* LaTeCl [No. 129]: DFT-r2SCAN electronic dielectric constant 7.43, lowest zone-centre optical mode frequency 61 1/cm, highest phonon frequency at Γ with the non-analytical term correction 241 1/cm, lowest polar phonon frequency 94 1/cm, zero-frequency birefringence 0.54
* Hf4Rb8AsF21 [No. 156]: DFT-r2SCAN electronic dielectric constant 2.58, frequency of the lowest-lying optical mode -48 1/cm, highest phonon frequency at Γ with the non-analytical term correction 586 1/cm, maximum refractive index n over all polarization directions 1.77, largest principal component of the Born dynamical charge on hafnium 9.63 e
* silver monobromide [No. 63]: DFT-r2SCAN electronic dielectric constant 5.66, frequency of the lowest-lying optical mode 9 1/cm, highest phonon frequency at Γ with the non-analytical term correction 140 1/cm, frequency ω for in-phase motion of silver and its periodic copies 62 1/cm [experiment: AgBr (Fm-3m): electronic permittivity 4.6]
* Ac3O4Br [Cm]: DFT-r2SCAN electronic dielectric constant 3.86, lowest zone-centre optical mode frequency 68 1/cm, highest phonon frequency at Γ with the non-analytical term correction 502 1/cm, mean polar phonon frequency 119 1/cm
* ZrFeS [No. 216]: DFT-r2SCAN electronic dielectric constant 19.40, frequency of the lowest-lying optical mode 230 1/cm, highest phonon frequency at Γ with the non-analytical term correction 335 1/cm, maximum refractive index n over all polarization directions 4.40, ⟨Z*⟩(Fe) -6.08 e
* dithallium oxide [No. 164]: DFT-r2SCAN electronic dielectric constant 11.81
* ScKCl4 [No. 63]: DFT-r2SCAN electronic dielectric constant 2.97
* Tl2ThSn2Te5 [C2/m]: DFT-r2SCAN electronic dielectric constant 15.43
* AlInNa2S4 [No. 82]: DFT-r2SCAN electronic dielectric constant 4.06
* LiSm3SiS7 [P63]: DFT-r2SCAN electronic dielectric constant 6.49
* hafnium molybdate [No. 126]: DFT-r2SCAN electronic dielectric constant 3.88, lowest zone-centre optical mode frequency 101 1/cm, highest phonon frequency at Γ with the non-analytical term correction 992 1/cm
* TlYS2 [R-3m]: DFT-r2SCAN electronic dielectric constant 6.49, frequency of the lowest-lying optical mode 47 1/cm, highest phonon frequency 309 1/cm